DFT results

Q: What does CCSD(T)//PBE0-D3(BJ) give for the gas-phase reaction SiFCl3 → SiCl3 + F?
A: The bond dissociation energy at 298 K (as an enthalpy) is 645.4 kJ/mol.